compound  space group  case  functional  remark  result
Al3CoY3Si2  P-62m, no. 189  -  GGA-PBEsol  -  average DOS within approximately ±0.2 eV of the Fermi level 0.277 states/eV per atom; shear modulus (VRH average) 78.07 GPa; isotropic Young's modulus in the Voigt–Reuss–Hill (VRH) scheme 186.8 GPa; C11 182.1 GPa; C12 48.57 GPa; C13 67.98 GPa
RuMoSi  I4mm, no. 107  -  r²SCAN+D3(BJ)-ATM  -  average DOS within approximately ±0.2 eV of the Fermi level 0.556 states/eV per atom; average v_F 3.971 10⁵ m/s; Drude plasma energy ħω_p averaged over directions 4.829 eV; bare in-plane plasma frequency ω_p,ab 5.295 eV; c-axis Drude plasma frequency 3.726 eV; directionally averaged resistivity–mean free path product 10.37 10⁻¹⁶ Ω m²
V4Au2CN  P-3m1  -  LDA  -  average DOS within approximately ±0.2 eV of the Fermi level 0.579 states/eV per atom
Fe3GeAl2  P4/mmm, no. 123  -  HSE06  doubtful: the cell isn't fully relaxed  average DOS within approximately ±0.2 eV of the Fermi level 0.402 states/eV per atom; spin polarization ratio near the Fermi energy -50.35 %; largest local magnetic moment (spin contribution) 2.768 Bohr magnetons
W2NiCoAs4  P-3m1, no. 164  at the lattice parameters of CoNiW2P4  GGA-PBEsol  -  average DOS within approximately ±0.2 eV of the Fermi level 0.292 states/eV per atom
NiRhY2  P4/mmm, no. 123  -  MS-PBEl  doubtful  average DOS within approximately ±0.2 eV of the Fermi level 0.539 states/eV per atom
Al3CoNb3Ge2  P-62m, no. 189  -  LDA  -  average DOS within approximately ±0.2 eV of the Fermi level 0.396 states/eV per atom
MoV6  R-3, no. 148  -  LDA  -  average DOS within approximately ±0.2 eV of the Fermi level 1.486 states/eV per atom